Simulation summary

| Formula | Space group | System | Theory | Remark | E$_{surf}$ [J m⁻²] |
|---|---|---|---|---|---|
| Pt$_{2}$ScZn (100) surface | I$\bar{4}$m2 | film thickness 3.8 Å | HSE06 | doubtful: it includes the strain energy of another functional's geometry | 1.4 |
| Ca$_{2}$GeS$_{4}$ (001) surface | Fddd | film thickness 3.8 Å | SevenNet-l3i5 (machine-learned potential) | - | 0.4 |